Computed values

a-HfO2 with a surface OH coverage of 6.7 per nm², reaction [C6H5FN]* + HfCl4 → Cl* + [C6H5FN]HfCl3 at a full inhibitor layer of FC6H4NH2 (bound by FC6H4NH2 + OH* → C6H5NF* + H2O; 3.3 per nm²), A = 1.19 nm², P = 10 Pa by transition-state theory on optB88-vdW//r2SCAN+rVV10 (remark: not checked against measurements; from a constrained structure, not a true saddle; one patch of a glass that a learned potential made; the constraint may raise the top; with estimated vibrations) => log10 of the rate constant from the adsorbed state in s⁻¹ at 250 °C 6.8
TiN(111) capped with a complete NH layer in place of the next N layer, reaction N-H* + Ru(dmbd)(CO)3 → N-Ru(CO)3(dmbd·H)* (Ru(dmbd)(CO)3 = tricarbonyl(2,3-dimethylbutadiene)ruthenium), A = 0.93 nm², P = 10 Pa by transition-state theory on optB88-vdW//r2SCAN+rVV10 (remark: r2SCAN+rVV10 missed its lab check on sticking probabilities; a structure isn't fully relaxed; crowded by its periodic images; the path was followed in a higher electronic state; with estimated vibrations) => log10 of the rate constant from the adsorbed state in s⁻¹ at 250 °C -4.6